Compound	Case	Theory	Remark	Hole barrier (interface that the polarization points toward) [eV]
ferroelectric o-phase (Pca21) ZrO2 (001) layer between two grounded N-terminated VN (111) contacts	film thickness 8 cation planes, misfit strain taken up by rock-salt VN, sharp interfaces, no domain walls, P measured from cubic fluorite	HSE06 band edges on the r2SCAN+rVV10 line-up	this method missed its lab check; the electrode is strained by up to 5.0%; an electrode reconstructed	2.38
ferroelectric o-phase (Pca21) Hf0.5Zr0.5O2 (001) layer between two grounded N-terminated MoN (0001) contacts	8-cation-layer film, cation-ordered, MoN electrodes (NiAs structure) strained to the film's lattice, monodomain, sharp interfaces, polarization referenced to the cubic fluorite phase	TASK on r2SCAN+rVV10 geometries	the same calculation in HSE06 missed its lab check; the electrode is strained by up to 8.1%; an electrode reconstructed	1.66